{"compound": "an O vacancy holding one H in amorphous In-Ga-Zn oxide (In:Ga:Zn = 2:1:3)", "system": "charge -1, with H bonded to Zn at 1.61 Å, Zn at 1.80 Å, and 2.76 Å from the nearest O", "method": "DFT-r2SCAN", "remark": "a learned potential made the glass; this method's wavenumbers just missed their lab check", "frequency of the highest harmonic H mode [cm-1]": 1614, "net Bader charge of H [e]": -0.43}
{"compound": "Si(100)-(2×1):H surface (one H per dimer atom) after substitution of Cl for H at 0.8 sites/nm²", "system": "recoil ejection of Cl from the surface, 5.013 eV Cl recoil perpendicular to and away from the surface, outermost site, 1 Cl–Si surface bond, cell area 1.18 nm², 0 K, one run", "method": "r2SCAN molecular dynamics", "out-of-plane kinetic energy of the chlorine atom at 10.17 fs [eV]": 4.12, "out-of-plane kinetic energy of the chlorine atom at 22.44 fs [eV]": 2.84, "out-of-plane kinetic energy of the chlorine atom at 35.64 fs [eV]": 1.89, "out-of-plane kinetic energy of the chlorine atom at 53.24 fs [eV]": 1.14, "out-of-plane kinetic energy of the chlorine atom at 77.44 fs [eV]": 0.73}
{"compound": "cleavage of the SiH(OH)-Si backbond by OH⁻ in water on an edge of the H-capped Si10 cage model of Si(100)", "system": "associative pathway, 3 additional explicit waters, etchant concentration 1 mol/L", "method": "LC-ωPBE-D3(BJ)/SMD//B3LYP-D4", "remark": "this method missed its lab check", "relative Gibbs energy of the post-reaction complex (25 °C, separated reactants as zero) [kJ mol⁻¹]": -65.1}
{"compound": "gaseous Nb(O)H", "system": "name: hydridooxoniobium", "method": "ωB97M-V//ωB97X-D3(BJ)", "contribution of niobium 4d atomic orbitals to the molecular orbital that loses an electron on vertical ionization [%]": 52, "contribution of niobium 5s atomic orbitals to the molecular orbital that loses an electron on vertical ionization [%]": 38, "share of the vertical-ionization hole orbital not accounted for by the isolated atoms' occupied shells [%]": 6, "RMS radius of the orbital vacated by vertical ionization [Å]": 1.6}
{"compound": "organosilicate glass (SiCOH) with CH2 as a quarter of its bridges (modelled as Si32C16O48H32)", "system": "one HCl molecule, at one cell's bottleneck, in a ring of 9 Si, 3 C and 6 O atoms, centred 2.11 Å from the nearest atom of the undisturbed glass, closest contact H to O 1.87 Å", "method": "transition-state theory on r2SCAN+rVV10", "remark": "not checked against measurements; the glass is a bond-switching model; may hold only below about 10^4 Pa; the top is approximate, as no saddle converged; uncertain by an order of magnitude or more; a real film may be far more permeable", "log10 P at 25 °C for that cell (dilute-gas permeability P in mol/(m·s·Pa))": -26.5}
{"compound": "Hf0.5Zr0.5O2 (polar orthorhombic Pca2₁) doped with La on 6.25% of the cation sublattice and charge-balanced by vacancies on 1.56% of O sites", "system": "ε = -1% (biaxial), (001) film, Hf15Zr15La2O63 SQS supercell, uniform P reversal along the tetragonal-mediated path", "method": "DFT-PBEsol", "remark": "not checked against measurements; the tetragonal structure is distorted", "ferroelectric switching barrier [meV per formula unit]": 54.2, "energy of the switched state referenced to the as-built state, dopants staying on the same sites [meV per formula unit]": 39.5, "spontaneous polarization P_s (half the switched charge along c) [μC cm⁻²]": 49.3}
{"compound": "amorphous In-Zn-O with In:Zn = 1:1", "system": "In atom (with a share of the trapped electrons; neighbours O at 2.09, 2.10, 2.14 and 2.19 Å; nearest metal In at 2.95 Å; 3.92 Å from the defect) at interstitial H (charge -1; as a hydroxyl; nearest metals In at 2.6 Å, In at 2.6 Å, Zn at 2.7 Å, In at 2.7 Å and In at 2.9 Å)", "method": "HSE06 on r2SCAN geometries", "remark": "such values missed their lab check, which had only other elements; a learned potential made the glass; it may ionize in a larger cell; metals trap two of the electrons, and in HSE06 such forms are almost never as stable as charge +1", "¹¹⁵In nuclear quadrupole coupling constant (C_Q) [MHz]": 277, "quadrupole asymmetry parameter η": 0.78}
{"compound": "single Mo atom on unsupported pristine trigonal-prismatic (1H) monolayer WSe2 at 6% equibiaxial tensile strain", "method": "HSE06+rVV10 on r2SCAN+rVV10 geometries", "remark": "the same calculation in r2SCAN+rVV10 missed its lab check; may not be converged", "penetration transition-state energy vs. free atom [eV]": -1.17}
{"compound": "the gas-phase reaction GeMe3(acac) → GeMe2(acac) + Me", "system": "acac: acetylacetonato", "method": "r2SCAN-D4//PBE0-D3(BJ)", "bond dissociation enthalpy at 298 K [kJ mol⁻¹]": 211.5}
{"compound": "gaseous GeMe3Br", "system": "name: bromotrimethylgermane", "method": "ωB97M-V without VV10//ωB97X-D3(BJ)", "μ [D]": 2.93}
{"compound": "gas-phase elimination of an atomic bromine anion from CuClBr⁻ to leave CuCl", "method": "ωB97M-V//ωB97X-D3(BJ)", "remark": "not checked against measurements; the double hybrid and the other functionals disagree", "dissociation energy at 0 K [eV]": 2.96}
{"compound": "otherwise hydrogen-covered (000-1) face of 4H-SiC with bilayer steps", "system": "reaction Cl* → Cl(g) (desorption of a radical) at a surface Si atom at a step's edge, H on an adjacent Si, 2.62 nm² surface cell", "method": "r2SCAN+rVV10", "length of the Si-Cl bond before it breaks [Å]": 2.12}
{"compound": "aqueous oxidation of the Si-Si bond of SiH(GeH3)(SiH3)-SiH3 (a cluster model of SiGe) by peracetic acid", "system": "oxidation by a one-step mechanism, 1 mol dm⁻³ etchant, 3 explicit water molecules added", "method": "r2SCAN-D4/SMD//B3LYP-D4", "remark": "this method missed its lab check", "G_rel of the reactant complex (RC) at 25 °C, with the infinitely separated reactants set to zero [kJ mol⁻¹]": 24.6, "Gibbs energy of the transition state relative to the separated reactants (2 Si-O bonds form, Si-Si breaks, O-O breaks and 4 H transfers, 25 °C) [kJ/mol]": 73.5, "relative Gibbs energy of the post-reaction complex (25 °C, separated reactants as zero) [kJ mol⁻¹]": -437.7}
{"compound": "the intermediate in the aqueous cleavage of the Si-Si bond of SiH2(SiH3)-SiH3 (a cluster model of silicon) by water (helped by F⁻)", "system": "3 further explicit waters, etchant at 1 mol/L, direct path with no adduct; at this point: with the bond broken and a new group on the center", "method": "B3LYP-D4/C-PCM", "distance between the central Si and the leaving Si [Å]": 4.083, "length of the new Si-O bond [Å]": 1.665, "bond angle between the newly attached and departing groups [degrees]": 48}
{"compound": "Hf0.5Zr0.5O2 (polar orthorhombic Pca2₁) doped with Pb on 6.25% of the cation sublattice and charge-balanced by vacancies on 3.12% of O sites", "system": "unstressed, one Hf15Zr15Pb2O62 special quasi-random structure, single-domain, long axis labelled 1, positive 3 along the polarization relative to the fluorite parent phase", "method": "DFT-r2SCAN", "remark": "not checked against measurements", "33 component of the piezoelectric stress tensor e [C m⁻²]": -1.19, "31 component of the piezoelectric stress tensor e [C m⁻²]": -1.83, "32 component of the piezoelectric stress tensor e [C m⁻²]": -1.75, "15 component of the piezoelectric stress tensor e [C m⁻²]": -0.29, "24 component of the piezoelectric stress tensor e [C m⁻²]": 0.61}
{"compound": "the gas-phase dissociation MnI(CO)3 → Mn(CO)3 + I", "method": "ωB97M-V//ωB97X-D3(BJ)", "remark": "not checked against measurements; the double hybrid and the other functionals disagree; a ground state's spin is unsure", "dissociation energy at 0 K [eV]": 2.85}
{"compound": "polar orthorhombic (Pca21) Hf0.5Zr0.5O2 with Ca on 6.25% of the cation sites and W on 6.25% of the cation sites", "system": "unstressed, one Hf14Zr14Ca2W2O64 special quasi-random structure, single-domain, long axis labelled 1, positive 3 along the polarization relative to the fluorite parent phase", "method": "DFT (LDA)", "remark": "not checked against measurements", "C44 [GPa]": 85, "C55 [GPa]": 89, "C66 [GPa]": 126}
{"compound": "β-gallia", "system": "(F_O–H_i) defect complex, C1-symmetric defect at the 3-fold O site, q = 0", "method": "RPBE at r2SCAN's lattice", "defect bond length d_H-Ga (shortest) [Å]": 1.615, "defect bond length d_F-Ga (shortest) [Å]": 1.970}
{"compound": "one H adatom on unsupported pentagonal single-layer PdS2", "method": "DFT-HSE06", "remark": "a hybrid suits the metal reservoir poorly; not checked against measurements", "E_f(q = 0), H2 gas reference [eV]": 1.05}
{"compound": "C2H2 adsorbed on Cu(111)", "method": "RPBE//rev-vdW-DF2", "remark": "the same calculation in rev-vdW-DF2 missed its lab check", "E_ads (negative if bound) [eV]": -0.75, "formation energy referenced to gas-phase CH4 and H2 [eV]": 3.78}
{"compound": "ZrO2 (polar orthorhombic Pca2₁) doped with Sr on 3.12% of the cation sublattice and charge-balanced by vacancies on 1.56% of O sites", "system": "(111) layer, +2% biaxial strain, one quasi-random Zr31SrO63 structure, lowest polarization-inversion path found with no constraint on the path, 32 formula units", "method": "r2SCAN+rVV10", "remark": "not checked against measurements", "ferroelectric switching barrier [meV per formula unit]": 25.6}
{"compound": "amorphous Ga-Zn-O with Ga:Zn = 1:5", "system": "Zn atom (neighbours O at 1.88 and 1.92 Å; nearest metal Zn at 2.70 Å; 1.5 Å from the defect) with the most spin in its sphere at an O vacancy (charge +1; the missing O was bonded to 1 Ga and 2 Zn; nearest metals Zn at 1.5 Å, Zn at 1.8 Å, Ga at 2.9 Å, Zn at 3.0 Å and Zn at 3.5 Å)", "method": "DFT-r2SCAN", "remark": "a learned potential made the glass; it may ionize in a larger cell; this form is never the stable one in HSE06", "s-projected atomic spin population (PAW sphere) [electrons]": 0.103, "p-projected spin density integrated over the atomic PAW sphere [electrons]": 0.060, "n_d↑ − n_d↓ in the atom's PAW sphere [electrons]": 0.000}
{"compound": "W-site Ru paired with a neighbouring S vacancy in free-standing ML 2H-WS2", "method": "dielectric-dependent range-separated hybrid r2SCAN", "remark": "such values missed their lab check", "(+/0) thermodynamic transition level above the valence band edge [eV]": 0.66, "(+/0) thermodynamic transition level below the conduction band edge [eV]": 2.27, "(+1/0) transition level referenced to vacuum [eV]": -5.77, "(0/-) thermodynamic transition level above the valence band edge [eV]": 2.25, "(0/-) thermodynamic transition level below the conduction band edge [eV]": 0.68, "(0/-1) transition level referenced to vacuum [eV]": -4.19}
{"compound": "the gas-phase ligand exchange SiCl4 + SiH2I2 → SiCl3I + SiH2ClI", "method": "CCSD(T)//ωB97X-D3(BJ)", "remark": "not checked against measurements", "enthalpy of reaction at 298 K [kJ mol⁻¹]": 6.9}